Simulation summary

Q: What does HSE06 give for F on O's site in amorphous Hf2Si2O5N2 (remark: this method missed its lab check in oxides; a learned potential made the glass; only 3 of 6 sites gave a value)?
A: The standard deviation over sites of the vertical level above valence band (charge 0 to +1) is 0.57 eV and the standard deviation over sites of the vertical level above valence band (charge -1 to 0) is 0.52 eV.

Q: What does HSE06 give for Pb_{Zr} in amorphous Zr–O (33.3 at.% Zr and 66.7 at.% O) (remark: this method missed its lab check; a learned potential made the glass)?
A: The standard deviation over sites of the vertical level above valence band (charge 0 to -1) is 0.27 eV, the standard deviation over sites of the vertical level above valence band (charge -1 to 0) is 0.26 eV, the standard deviation over sites of the vertical level above valence band (charge -1 to -2) is 0.26 eV and the standard deviation over sites of the vertical level above valence band (charge -2 to -1) is 0.13 eV.

Q: What does HSE06 give for Niᵢ in amorphous In–Ga–Zn–O (14.3 at.% In, 14.3 at.% Ga, 14.3 at.% Zn and 57.1 at.% O) (remark: this method missed its lab check; a learned potential made the glass)?
A: The standard deviation over sites of the vertical level above valence band (charge +3 to +2) is 0.27 eV and the standard deviation over sites of the vertical level above valence band (charge +1 to +2) is 0.30 eV.

Q: What does HSE06 give for Auᵢ in amorphous Si–N–O (40 at.% Si, 40 at.% N and 20 at.% O) (remark: this method missed its lab check in oxides; a learned potential made the glass; only 2 of 6 sites gave a value)?
A: The standard deviation over sites of the vertical level above valence band (charge +2 to +1) is 0.58 eV.